DFT results

- P21/m PbTi3O7(100) on F-43m SiGe(110): r2SCAN+rVV10 with HSE06 band edges VBO (PbTi3O7 relative to SiGe) -2.06 eV, CBO (PbTi3O7 relative to SiGe) 0.22 eV
- rhombohedral barium titanate (11-20) on top of tetragonal copper aluminum diselenide (110): r2SCAN+rVV10 with HSE06 band edges VBO (BaTiO3 relative to CuAlSe2) -2.84 eV, CBO (BaTiO3 relative to CuAlSe2) -1.48 eV